First-principles data

Calculations on the (11-20) surface of In2CoNiSb2 (space group R3m) (6.5 Å film) with HSE12 yield a theoretical band gap of 0.0 eV.

With HSE06, we obtain for Ta4B3Sn (space group P6_3/mmc) a density of states within about 0.4 eV of the Fermi level of 0.198 states/eV per atom.

Calculations on SrV3O7 (space group Pmmn) with N12-SX yield a theoretical widest gap near the Fermi level of 3.508 eV, a theoretical gap between filled and empty levels of 3.508 eV and a largest spin moment on one atom of 0.974 μB.

With r2SCAN, we obtain for MoMnFeGa (space group F-43m) a lattice constant a of 5.816 Å.

With HISS, we obtain for the (100) surface of ordered CdS0.2Te0.8 (space group Imm2) (t_film = 9.0 Å) a theoretical band gap of 2.6 eV.

Calculations on a Si-for-Bi substitution in Mg2BiPO6 (space group Cmcm) (1 of 4 replaced) with PBEsol yield a net spin moment of the cell of 1 μB and a largest spin moment on one atom of 0.175 μB.

With r2SCAN, we obtain for ordered Hf0.5Zr0.5PdGe (space group Pmn2_1) an elastic Debye temperature of 366.6 K.

With LDA, we obtain for the (100) surface of AgAlS2 (silver aluminum sulfide) (space group Pna2_1) (t_film = 16.4 Å) (remark: doubtful: it includes the strain energy of another functional's geometry) a surface energy of 0.6 J/m2.

With r2SCAN+SOC, we obtain for an As-for-S substitution in PtRh2S4 (space group I4_1/amd) (1 of 16 replaced) (remark: doubtful: it includes the strain energy of another functional's geometry) a substitution energy of 0.5 eV.

With r2SCAN, we obtain for an Ag-for-Zn substitution in ZnSnAsSb (space group I2_12_12_1) (1 of 10 replaced) a lattice constant a of 6.093 Å, a lattice constant b of 6.093 Å, a lattice constant c of 12.25 Å, a mean distance from the doped site to its 4 nearest neighbours of 2.627 Å and a change in volume per atom of 0.147 %.

Calculations on the (110) surface of TiRuFeAl (space group F-43m) (t_film = 8.4 Å) with r2SCAN (remark: doubtful) yield a theoretical band gap of 0.0 eV.

With SCAN, we obtain for a neutral missing Mg atom (site 2 of 4) in ordered Mg2Sn1.5Ge1.5O8 (space group P3m1) (26-atom supercell) a net spin moment of the cell of 2 μB and a largest spin moment on one atom of 0.339 μB.

Calculations on Ca2Ag4Al5 (space group Fmmm) with SG4 yield a density of states within about 0.4 eV of the Fermi level of 0.322 states/eV per atom.

Calculations on a neutral missing Mg atom (next to 6 Ga and 6 Mg) in Mg2Ga (space group R32) (Ga-rich limit, 24-atom supercell) with PBEsol (remark: doubtful) yield a formation energy of 0.4 eV.

With r2SCAN, we obtain for a slab cut parallel to the (111) plane of Rh3Ga (~13 Å thick, outermost Ga replaced by Al) a density of states within about 0.2 eV of the Fermi level of 1.124 states/eV per atom.

With vdW-DF-cx, we obtain for neutral antisite Sc on the Al sublattice in MgScAlO4 (space group Imma) (vs. pure elements, 28 atoms/cell) (remark: doubtful: it includes the strain energy of another functional's geometry) a formation energy of -1.4 eV.

With HSE12, we obtain for PtPdAuBi (space group F-43m) (remark: doubtful) a density of states within about 0.4 eV of the Fermi level of 0.288 states/eV per atom.

With LDA, we obtain for a neutral missing S atom in a sheet of In2S2Se (vs. pure elements, 35 atoms/cell) a formation energy of 1.7 eV.

With PBEsol+DMFT, we obtain for TiIrCoAl (space group F-43m) a largest lasting moment of a d shell in the paramagnet of 0.700 μB and a largest instantaneous moment of a d shell of 1.544 μB.

With r2SCAN+D3(BJ)-ATM+SOC, we obtain for a N-for-S substitution (site 1 of 2) in 4Hb-tantalum disulfide (1 of 24 replaced) a substitution energy of 0.7 eV.

With r2SCAN, we obtain for ordered Mg0.125Zn0.875O (space group Cm) a theoretical widest gap near the Fermi level of 1.491 eV and a theoretical gap between filled and empty levels of 1.491 eV.

With LDA, we obtain for a slab cut parallel to the (010) plane of MnFe6Al5 (approximately 12 Å thick, {110} in cubic notation) a work function of 4.7 eV.

With PBEsol, we obtain for the (111) surface of Co (cobalt) (space group Fm-3m) (t_film = 18.0 Å) a magnetic moment of 1.6 μB/atom.

With N12, we obtain for ordered FeSi0.5Ge0.5 (space group P2_1) a density of states within about 0.4 eV of the Fermi level of 0.946 states/eV per atom, a spin polarisation near the Fermi level of -25.69 % and a largest spin moment on one atom of 0.939 μB.